Simulation summary

Within DFT (r2SCAN), Zr₃AlC (space group Cmcm) is found to have an elongation of the equilibrium shape of 1.07, a flatness of the equilibrium shape of 1.12, a share of the equilibrium shape on its main form of face of 27.6 %, a mean surface energy of the equilibrium shape of 1.96 J/m², a formation energy of a 5 nm particle of -0.397 eV per atom and a sphericity of the equilibrium shape of 0.94. Within r2SCAN+rVV10, BaIn₂Al₂ (space group I4/mmm) is found to have an elongation of the equilibrium shape of 1.19, a flatness of the equilibrium shape of 1, a mean surface energy of the equilibrium shape of 0.84 J/m², a formation energy of a 5 nm particle of -0.220 eV per atom, a sphericity of the equilibrium shape of 0.94 and a share of the equilibrium shape on {001} of 0.5 %. Sc₃Se₂S₂ (space group C2/m) was studied in DFT (r2SCAN), where its elongation of the equilibrium shape equals 1.02, its flatness of the equilibrium shape equals 1.19, its share of the equilibrium shape on its main form of face equals 61 %, its mean surface energy of the equilibrium shape equals 0.509 J/m², its formation energy of a 5 nm particle equals -1.997 eV per atom and its sphericity of the equilibrium shape equals 0.83. Mo₂NiB₂ (space group Immm) was studied in DFT (r2SCAN), where its elongation of the equilibrium shape equals 1.01, its flatness of the equilibrium shape equals 1.05, its share of the equilibrium shape on its main form of face equals 48 %, its mean surface energy of the equilibrium shape equals 3.23 J/m², its formation energy of a 5 nm particle equals -0.244 eV per atom and its sphericity of the equilibrium shape equals 0.95. Within r2SCAN+rVV10, La₃In₅ (space group Cmcm) is found to have an elongation of the equilibrium shape of 1.04, a flatness of the equilibrium shape of 1.032, a share of the equilibrium shape on its main form of face of 36 %, a mean surface energy of the equilibrium shape of 1.05 J/m², a formation energy of a 5 nm particle of -0.453 eV per atom and a sphericity of the equilibrium shape of 0.97. Ra2IrO5 (space group Pnma) was studied in r2SCAN+rVV10, where its elongation of the equilibrium shape equals 1.46, its flatness of the equilibrium shape equals 1.28, its share of the equilibrium shape on its main form of face equals 38 %, its mean surface energy of the equilibrium shape equals 0.794 J/m², its formation energy of a 5 nm particle equals -1.941 eV per atom and its sphericity of the equilibrium shape equals 0.89. When Zr (P63/mmc) is measured, the mean surface energy is 1.9 J/m² (α (hcp)). α-Zr (space group P6₃/mmc) was studied in DFT (r2SCAN), where its elongation of the equilibrium shape equals 1.06, its flatness of the equilibrium shape equals 1, its share of the equilibrium shape on its main form of face equals 34 %, its mean surface energy of the equilibrium shape equals 1.797 J/m², its formation energy of a 5 nm particle equals 0.335 eV per atom and its sphericity of the equilibrium shape equals 0.98. CaVO₂ (space group R3̄m) was studied in DFT (r2SCAN), where its elongation of the equilibrium shape equals 1, its flatness of the equilibrium shape equals 1.025, its mean surface energy of the equilibrium shape equals 1.03 J/m² and its formation energy of a 5 nm particle equals -2.608 eV per atom. Within DFT (r2SCAN), Sb2F7 (space group P21/m) is found to have an elongation of the equilibrium shape of 1.04, a flatness of the equilibrium shape of 1.453, a share of the equilibrium shape on its main form of face of 47 %, a mean surface energy of the equilibrium shape of 0.16 J/m², a formation energy of a 5 nm particle of -2.467 eV per atom and a sphericity of the equilibrium shape of 0.87. Within DFT (r2SCAN), Co₅Ga₆ (space group Immm) is found to have an elongation of the equilibrium shape of 1.05, a flatness of the equilibrium shape of 1.03, a mean surface energy of the equilibrium shape of 1.587 J/m², a formation energy of a 5 nm particle of -0.026 eV per atom and a sphericity of the equilibrium shape of 0.95. SrNH (space group Pnma) was studied in r2SCAN+rVV10 (remark: with most of the surface rearranged), where its elongation of the equilibrium shape equals 1.43, its flatness of the equilibrium shape equals 1.051, its share of the equilibrium shape on its main form of face equals 75 %, its mean surface energy of the equilibrium shape equals 0.43 J/m², its formation energy of a 5 nm particle equals -0.816 eV per atom and its sphericity of the equilibrium shape equals 0.79. KGe₃As₃ (space group Pnma) was studied in r2SCAN+rVV10, where its elongation of the equilibrium shape equals 1.03, its flatness of the equilibrium shape equals 1.7, its share of the equilibrium shape on its main form of face equals 29 %, its mean surface energy of the equilibrium shape equals 0.53 J/m², its formation energy of a 5 nm particle equals -0.137 eV per atom and its sphericity of the equilibrium shape equals 0.88. Within r2SCAN+rVV10, Ba₂ZnSi₂O₇ (space group C2/c) is found to have an elongation of the equilibrium shape of 1.25, a flatness of the equilibrium shape of 1.063, a share of the equilibrium shape on its main form of face of 39 %, a mean surface energy of the equilibrium shape of 1.04 J/m², a formation energy of a 5 nm particle of -2.923 eV per atom and a sphericity of the equilibrium shape of 0.93. InGaTe (space group P3m1) was studied in r2SCAN+rVV10, where its elongation of the equilibrium shape equals 1.1, its flatness of the equilibrium shape equals 1, its share of the equilibrium shape on its main form of face equals 44 %, its mean surface energy of the equilibrium shape equals 0.436 J/m², its formation energy of a 5 nm particle equals -0.090 eV per atom and its sphericity of the equilibrium shape equals 0.94. Within DFT (r2SCAN), MnCoAl₅ (space group P4/mmm) is found to have an elongation of the equilibrium shape of 1, a flatness of the equilibrium shape of 1.11, a share of the equilibrium shape on its main form of face of 41 %, a mean surface energy of the equilibrium shape of 1.454 J/m², a formation energy of a 5 nm particle of -0.109 eV per atom and a sphericity of the equilibrium shape of 0.96. Within r2SCAN+rVV10, Ca₄HfN₄ (space group P1̄) is found to have an elongation of the equilibrium shape of 1.045, a flatness of the equilibrium shape of 1.13, a share of the equilibrium shape on its main form of face of 18 %, a mean surface energy of the equilibrium shape of 1.32 J/m², a formation energy of a 5 nm particle of -1.220 eV per atom and a sphericity of the equilibrium shape of 0.91. Within r2SCAN+rVV10, La3PtSi3 (space group Imm2) is found to have an elongation of the equilibrium shape of 1.1, a flatness of the equilibrium shape of 1.34, a share of the equilibrium shape on its main form of face of 54 %, a mean surface energy of the equilibrium shape of 1.01 J/m², a formation energy of a 5 nm particle of -0.759 eV per atom and a sphericity of the equilibrium shape of 0.88. Within r2SCAN+rVV10, K₂Dy₄Cu₄S₉ (space group C2/m) is found to have an elongation of the equilibrium shape of 1.038, a flatness of the equilibrium shape of 1.09, a share of the equilibrium shape on its main form of face of 52 %, a mean surface energy of the equilibrium shape of 0.66 J/m², a formation energy of a 5 nm particle of -1.558 eV per atom and a sphericity of the equilibrium shape of 0.87. Hg₂CdTeSe₂ (space group Cmc2₁) was studied in r2SCAN+rVV10, where its elongation of the equilibrium shape equals 1.42, its flatness of the equilibrium shape equals 1.05, its share of the equilibrium shape on its main form of face equals 26 %, its mean surface energy of the equilibrium shape equals 0.312 J/m², its formation energy of a 5 nm particle equals -0.258 eV per atom and its sphericity of the equilibrium shape equals 0.91. Within DFT (r2SCAN), LaRhSi₃ (space group I4mm) is found to have an elongation of the equilibrium shape of 1.2, a flatness of the equilibrium shape of 1, a share of the equilibrium shape on its main form of face of 33 %, a mean surface energy of the equilibrium shape of 1.31 J/m², a formation energy of a 5 nm particle of -0.679 eV per atom and a sphericity of the equilibrium shape of 0.95. Within DFT (r2SCAN), ErUN₂ (space group P4/mmm) is found to have an elongation of the equilibrium shape of 1.07, a flatness of the equilibrium shape of 1, a share of the equilibrium shape on its main form of face of 67 %, a mean surface energy of the equilibrium shape of 1.27 J/m², a formation energy of a 5 nm particle of -1.610 eV per atom and a share of the equilibrium shape on {001} of 28.4 %. Hf2Pb (space group I4/mcm) was studied in DFT (r2SCAN), where its elongation of the equilibrium shape equals 1, its flatness of the equilibrium shape equals 1.32, its share of the equilibrium shape on its main form of face equals 32 %, its mean surface energy of the equilibrium shape equals 1.208 J/m², its formation energy of a 5 nm particle equals 0.186 eV per atom and its sphericity of the equilibrium shape equals 0.95. Ti5In2C3 (space group R-3m) was studied in DFT (r2SCAN), where its elongation of the equilibrium shape equals 1, its flatness of the equilibrium shape equals 1.01, its share of the equilibrium shape on its main form of face equals 38 %, its mean surface energy of the equilibrium shape equals 1.957 J/m², its formation energy of a 5 nm particle equals -0.623 eV per atom and its sphericity of the equilibrium shape equals 0.91. Within DFT (r2SCAN), LiNb₄S₈ (space group R3m) is found to have an elongation of the equilibrium shape of 1 and a share of the equilibrium shape on its main form of face of 89 %.